Calculated properties

crystal; space group; system; theory; remark; result
HfSiO4; I41/amd; F on O's site next to Ti on Hf's site, in its lowest form at each charge; r²SCAN; "the supercell may bias an open shell's anisotropy; not checked against measurements"; "dE_f/dε_∥ ((001) biaxial strain, tension positive, charge state -1, EF = E_VBM) -115 meV/%; strain derivative of the defect formation energy for uniaxial stress along [100] (tensile strain positive), charge state -1, EF at the VBM, minimum over defect orientations -88 meV/%; max. dE_f/dε over orientations (uniaxial stress ∥ [100], tensile ε > 0, q = -1, EF = E_VBM) -21 meV/%"
ordered Hf0.5Zr0.5O2; Pc; tungsten–lanthanum defect pair (WHf–LaHf), alloy with ordered site occupancies, energetically preferred defect structure taken separately for each charge; DD-r2SCAN; "the supercell may bias an open shell's anisotropy; not checked against measurements"; "dE_f/dε_∥ ((001) biaxial strain, tension positive, charge state -1, EF = E_VBM) -220 meV/%; slope of defect formation energy vs. tensile strain, uniaxial stress along [100], charge -1, Fermi level at the valence band edge -42 meV/%"
rutile SnO2; P42/mnm; vanadium (V, which isn't a vacancy) on Sn's site, in its lowest form at each charge; r²SCAN; "the supercell may bias an open shell's anisotropy; not checked against measurements"; "formation energy sensitivity to equibiaxial tensile strain in the (001) plane for the defect with charge 0, ∂E_form/∂ε 102 meV/%; ∂E_form/∂ε for [100] uniaxial loading with free lateral relaxation, tensile strain positive, charge 0 20 meV/%"
monoclinic ZrO2; P21/c; Nb on Zr's site next to interstitial H, in its lowest form at each charge; r²SCAN; "the supercell may bias an open shell's anisotropy; not checked against measurements"; "dE_f/dε_∥ ((001) biaxial strain, tension positive, charge state +1, EF = E_VBM) 4 meV/%; slope of defect formation energy vs. tensile strain, uniaxial stress along [100], charge +1, Fermi level at the valence band edge 32 meV/%"